{"formula": "Ti4NiCu3Al4", "sg": "Pm", "case": "-0.75% biaxial strain in the (001) plane", "xc": "PBE", "largest Cu–ligand distance in the first coordination shell [Å]": 2.921, "out-of-plane strain ε⊥ for the (001) orientation [%]": 0.474}
{"formula": "intermetallic NiCu3", "sg": "Cmmm", "case": "-1.2% (100) biaxial strain", "xc": "PBEsol", "largest Cu–ligand distance in the first coordination shell [Å]": 2.537, "out-of-plane strain ε⊥ for the (100) orientation [%]": 1.173}
{"formula": "Cu4In3AlO8", "sg": "C2/m", "case": "-1.5% biaxial strain in the (001) plane", "xc": "PBEsol", "largest Cu–ligand distance in the first coordination shell [Å]": 1.844, "out-of-plane strain ε⊥ for the (001) orientation [%]": 1.520}
{"formula": "CuC5N3H4S", "sg": "P21", "case": "+1% (001) biaxial strain", "xc": "PBE+D3(BJ)", "largest Cu–ligand distance in the first coordination shell [Å]": 1.992, "out-of-plane strain ε⊥ for the (001) orientation [%]": -1.030}
{"formula": "intermetallic Au5Cu3Sn8", "sg": "C2/m", "case": "+1.5% (001) biaxial strain", "xc": "r2SCAN", "largest Cu–ligand distance in the first coordination shell [Å]": 2.797, "out-of-plane strain ε⊥ for the (001) orientation [%]": -1.622}
{"formula": "intermetallic Ni2Cu3", "sg": "C2/m", "case": "+2% (001) biaxial strain", "xc": "PBE", "largest Cu–ligand distance in the first coordination shell [Å]": 2.592, "out-of-plane strain ε⊥ for the (001) orientation [%]": -2.162}
{"formula": "intermetallic CuZn3Sn2", "sg": "Pmm2", "case": "+1% (100) biaxial strain", "xc": "PBEsol", "largest Cu–ligand distance in the first coordination shell [Å]": 2.886, "out-of-plane strain ε⊥ for the (100) orientation [%]": -0.568}
{"formula": "copper indium tungsten oxide (CuInW2O8)", "sg": "C2/c", "xc": "PBEsol", "largest Cu–ligand distance in the first coordination shell [Å]": 2.324}